rutile (TiO2), substitutional Mn on the Ti site, spin-polarized, total moment 3 μB at charge state 0 and 4 μB at charge state -1; HISS + one-dimensional multiphonon theory with HSE06 coupling (remark: depends on the cell's size; the host also self-traps holes; other routes probably dominate; such values missed their lab check badly, and real capture can be far faster); direct multiphonon hole capture cross-section at room temperature, charge state -1 2.2e-20 cm²
α-Al2O3, Si–H complex (Si_Al–H_i), spin-polarized, total moment 1 μB at charge state +1 and 0 μB at charge state 0, not the lowest-energy structure but a metastable one at charge state +1; r²SCAN + one-dimensional multiphonon theory with HSE06 coupling (remark: one charge is never the lowest (negative U); such values missed their lab check badly, and real capture can be far faster); direct multiphonon hole capture cross-section at room temperature, charge state 0 3.4e-17 cm²
monoclinic HfO2, W–vacancy complex (W_Hf–V_O), O site surrounded by 3 Hf atoms averaging 2.08 Å away, m_tot(q = -2) = 2 μB, m_tot(q = -3) = 1 μB; r²SCAN + one-dimensional multiphonon theory with HSE06 coupling (remark: the spin is unsure; other routes probably dominate; such values missed their lab check badly, and real capture can be far faster); direct nonradiative multiphonon electron capture cross section at room temperature, initial charge state -2 4.3e-21 cm²
monoclinic InGaZnO4 in P2/m, #10, Hf–vacancy complex (Hf_In–V_Ga), cation-ordered, 6-fold O-coordinated In site at a mean 2.19 Å, total moment 0 μB (charge +2) and 1 μB (charge +1), metastable at charges +2 and +1; HSE06 + one-dimensional multiphonon theory (remark: the same atoms are lower as another defect; the spin is unsure; may be a broken-symmetry spin state; the carrier changes its orbital on the way; from an extrapolated curve; such values missed their lab check badly, and real capture can be far faster); direct multiphonon hole capture cross-section at room temperature, charge state +1 1.7e-18 cm²; direct multiphonon hole capture cross-section at 150 K, charge state +1 1.8e-19 cm²; direct multiphonon hole capture cross-section at 450 K, charge state +1 4.5e-18 cm²; hole capture coefficient Cp at room temperature by direct multiphonon capture, initial charge state +1 1.4e-11 cm³/s; Ea(σp) near 300 K, q = +1 before capture 0.07 eV
wurtzite AlN, substitutional Hf on the Al site, spin-polarized, total moment 0 μB at charge state +1 and 1 μB at charge state 0; HISS + one-dimensional multiphonon theory with HSE06 coupling (remark: the carrier changes its orbital on the way; from an extrapolated curve; such values missed their lab check badly, and real capture can be far faster); direct nonradiative multiphonon electron capture cross section at room temperature, initial charge state +1 4.8e-14 cm²
beta-Si3N4, Si–H complex (Si_N–H_i), nitrogen site having 3 silicon neighbours, mean distance 1.74 Å, excess of spin-up over spin-down worth 1 μB at charge -1 and 0 μB at charge -2, charge -1 relaxed to a metastable form; r²SCAN + one-dimensional multiphonon theory with HSE06 coupling (remark: one charge is never the lowest (negative U); the pair isn't bound at some charges; from an extrapolated curve; other routes probably dominate; such values missed their lab check badly, and real capture can be far faster); direct multiphonon hole capture cross-section at room temperature, charge state -2 1.7e-20 cm²
wurtzite GaN in P63mc, #186, Mn–H complex (Mn_Ga–H_i), spin-polarized, total moment 4 μB at charge state +1 and 5 μB at charge state 0; DD-r²SCAN + one-dimensional multiphonon theory with HSE06 coupling (remark: other routes probably dominate; such values missed their lab check badly, and real capture can be far faster); direct nonradiative multiphonon electron capture cross section at room temperature, initial charge state +1 3.7e-22 cm²